First-principles data

Cr atom inserted into amorphous Si3N4, electron chemical potential at midgap; PBEsol on r²SCAN geometries (remark: not checked against measurements; a learned potential made the glass; no lower charge was tried; the guest binds to a flaw of the glass in some cells); charge state with the lowest formation energy: 0.00 e
Ni atom inserted into amorphous As2Se3, electron chemical potential at midgap; DD-PBE0 on r²SCAN geometries (remark: the same calculation in r2SCAN missed its lab check; a learned potential made the glass; the guest binds to a flaw of the glass in some cells); charge state with the lowest formation energy: 0.00 e
extra yttrium atom in amorphous hydrogenated silicon carbide (a-SiC:H) with H content of 42%, electron chemical potential at midgap; PBEsol on r²SCAN geometries (remark: not checked against measurements; the glass is a bond-switching model); charge state with the lowest formation energy: 1 e
Ge (space group Fd-3m), Ge-site Si at a perfect (undissociated) screw dislocation, Burgers vector 1/2⟨110⟩, line along ⟨110⟩, core structure: glide set, reconstructed with a double period, one defect per 16.1 Å of line; HSE06 on r²SCAN geometries (remark: not checked against measurements; an electronic state is unsure); stable q (core site, EF 48% of the way from VBM to CBM): 0.00 e; ground-state charge of the defect in bulk material away from the dislocation, Fermi level 48% of the gap above the valence band edge: 0.00 e
extra W atom in fluorosilicate glass (SiOF) with 7% F, electron chemical potential at midgap; r²SCAN (remark: not checked against measurements; the glass is a bond-switching model; no lower charge was tried); charge state with the lowest formation energy: 0.00 e
an extra Zn atom in amorphous SrTiO3, Fermi level at mid-gap; r²SCAN+rVV10 on r²SCAN geometries (remark: not checked against measurements; a learned potential made the glass); charge state with the lowest formation energy: 2 e
interstitial Bi in porous organosilicate glass (SiCOH) (methyl:Si ratio 2:3), electron chemical potential at midgap; PBEsol on r²SCAN geometries (remark: not checked against measurements; the glass is a bond-switching model); charge state with the lowest formation energy: 0.00 e
Rh interstitial defect in hydrogenated a-C with 36 at.% H, electron chemical potential at midgap; PBEsol on r²SCAN geometries (remark: not checked against measurements; the glass is a bond-switching model); charge state with the lowest formation energy: 0.00 e
an extra Rh atom in amorphous sp²-bonded BN, Fermi level at mid-gap; r²SCAN+rVV10 on r²SCAN geometries (remark: not checked against measurements; the glass is a bond-switching model; no lower charge was tried; the guest binds to a flaw of the glass in some cells); charge state with the lowest formation energy: 0.00 e
an extra Ru atom in amorphous CaMgSi2O6, Fermi level at mid-gap; r²SCAN+rVV10 on r²SCAN geometries (remark: not checked against measurements; a learned potential made the glass); charge state with the lowest formation energy: 2 e
Si (space group Fd-3m), undissociated screw dislocation with interstitial Ru at its core,, Burgers vector 1/2⟨110⟩, line along ⟨110⟩, core structure: glide set, reconstructed with a double period, one defect per 15.4 Å of line; HSE06 on r²SCAN geometries (remark: not checked against measurements); equilibrium charge state q at the dislocation core for EF = E_VBM + Eg/2: 0.00 e; thermodynamically stable defect charge state in bulk, midgap Fermi level: 0.00 e; +1/0 charge-state transition energy in the bulk crystal, away from the dislocation, referenced to the bulk valence band edge: 0.12 eV; 0/-1 charge-state transition energy in the bulk crystal, away from the dislocation, referenced to the bulk valence band edge: 1.14 eV
an extra Ca atom in amorphous TiO2, Fermi level at mid-gap; HSE06 on r²SCAN geometries (remark: not checked against measurements; a learned potential made the glass); charge state with the lowest formation energy: 2 e
Ge atom inserted into amorphous La2O3, electron chemical potential at midgap; PBEsol on r²SCAN geometries (remark: not checked against measurements; a learned potential made the glass; this method may prefer other sites); charge state with the lowest formation energy: 2 e
Ag atom inserted into amorphous ZrSiO4, electron chemical potential at midgap; DD-PBE0 on r²SCAN geometries (remark: not checked against measurements; a learned potential made the glass); charge state with the lowest formation energy: 1 e
K atom inserted into amorphous Y2Si2O7, electron chemical potential at midgap; HSE06 on r²SCAN geometries (remark: not checked against measurements; a learned potential made the glass); charge state with the lowest formation energy: 1 e
extra Ir atom in amorphous sp²-bonded BN, electron chemical potential at midgap; r²SCAN (remark: not checked against measurements; the glass is a bond-switching model; no lower charge was tried); charge state with the lowest formation energy: -1 e
Al atom inserted into amorphous Ge2As3Se5, electron chemical potential at midgap; PBEsol on r²SCAN geometries (remark: not checked against measurements; a learned potential made the glass; the guest binds to a flaw of the glass in some cells); charge state with the lowest formation energy: 1 e
Ca atom inserted into amorphous Ta3N5, electron chemical potential at midgap; r²SCAN (remark: not checked against measurements; a learned potential made the glass); charge state with the lowest formation energy: 2 e
GaSb (space group F-43m), interstitial Cu at the Sb core of the 30° Shockley partial, Burgers vector 1/6⟨112⟩, line along ⟨110⟩, glide plane (111), core structure: glide set, with its core atoms paired along the line, one defect per 17.3 Å of line; HSE06 on r²SCAN geometries (remark: not checked against measurements; an electronic state is unsure); equilibrium charge state q at the dislocation core for EF = E_VBM + Eg/2: -1 e; thermodynamically stable defect charge state in bulk, midgap Fermi level: 1 e; +1/-1 charge-state transition energy in the bulk crystal, away from the dislocation, referenced to the bulk valence band edge: 0.69 eV
InP (space group F-43m), interstitial beryllium at the 90° Shockley partial with an phosphorus core, Burgers vector 1/6⟨112⟩, line along ⟨110⟩, glide plane (111), core structure: glide set, with the double-period reconstruction, one defect per 16.7 Å of line; HSE06 on r²SCAN geometries (remark: not checked against measurements); equilibrium charge state q at the dislocation core for EF = E_VBM + Eg/2: 0.00 e; thermodynamically stable defect charge state in bulk, midgap Fermi level: 2 e; ε(0/-2) − E_VBM,bulk at the core: 0.76 eV
Na atom inserted into amorphous HfAl2O5, electron chemical potential at midgap; PBEsol on r²SCAN geometries (remark: not checked against measurements; a learned potential made the glass); charge state with the lowest formation energy: 1 e
SiC (space group F-43m), nitrogen interstitial at the Si-core Lomer edge dislocation, Burgers vector 1/2⟨110⟩, line along ⟨110⟩, glide plane (001), core structure: 5/7 ring, one defect per 12.3 Å of line; HSE06 on r²SCAN geometries (remark: not checked against measurements; the crystal between the cell's cores is strongly sheared); equilibrium charge state q at the dislocation core for EF = E_VBM + Eg/2: 0.00 e; thermodynamically stable defect charge state in bulk, midgap Fermi level: 1 e; ε(+3/0) − E_VBM,bulk at the core: 1.09 eV; ε(0/-1) − E_VBM,bulk at the core: 1.81 eV; +3/+1 charge-state transition energy in the bulk crystal, away from the dislocation, referenced to the bulk valence band edge: 0.87 eV; +1/0 charge-state transition energy in the bulk crystal, away from the dislocation, referenced to the bulk valence band edge: 1.12 eV
an extra Ga atom in amorphous SiO2 of low density, Fermi level at mid-gap; r²SCAN (remark: not checked against measurements; the glass is a bond-switching model); charge state with the lowest formation energy: 1 e
an extra Ga atom in amorphous Y2O3, Fermi level at mid-gap; HSE06 on r²SCAN geometries (remark: not checked against measurements; a learned potential made the glass); charge state with the lowest formation energy: 3 e
W atom inserted into amorphous Si3N4, electron chemical potential at midgap; r²SCAN+rVV10 on r²SCAN geometries (remark: not checked against measurements; a learned potential made the glass; no lower charge was tried; the guest binds to a flaw of the glass in some cells); charge state with the lowest formation energy: 0.00 e
interstitial W atom in hydrogenated amorphous silicon containing 10 at.% hydrogen, electron chemical potential at midgap; r²SCAN (remark: not checked against measurements; a learned potential made the glass; no lower charge was tried); charge state with the lowest formation energy: 0.00 e
an extra Ca atom in borosilicate glass with four B to 15 Si, Fermi level at mid-gap; DD-PBE0 on r²SCAN geometries (remark: not checked against measurements; the glass is a bond-switching model); charge state with the lowest formation energy: 2 e
an extra Ru atom in amorphous ZnSnO3, Fermi level at mid-gap; PBEsol on r²SCAN geometries (remark: not checked against measurements; a learned potential made the glass; the cell was lower at charge +3, which isn't counted; charge or spin leaves the guest in some cells; an electronic state is unsure); charge state with the lowest formation energy: 4 e
Zn atom inserted into amorphous Zn2SiO4, electron chemical potential at midgap; PBEsol on r²SCAN geometries (remark: not checked against measurements; a learned potential made the glass); charge state with the lowest formation energy: 2 e
an extra La atom in amorphous Al3O3N, Fermi level at mid-gap; DD-PBE0 on r²SCAN geometries (remark: not checked against measurements; a learned potential made the glass); charge state with the lowest formation energy: 3 e
Ir atom inserted into amorphous AlN, electron chemical potential at midgap; DD-PBE0 on r²SCAN geometries (remark: not checked against measurements; a learned potential made the glass); charge state with the lowest formation energy: 0.00 e
Ir atom inserted into amorphous InGaZnO4, electron chemical potential at midgap; DD-PBE0 on r²SCAN geometries (remark: not checked against measurements; a learned potential made the glass; charge or spin leaves the guest in some cells; an electronic state is unsure); charge state with the lowest formation energy: 3 e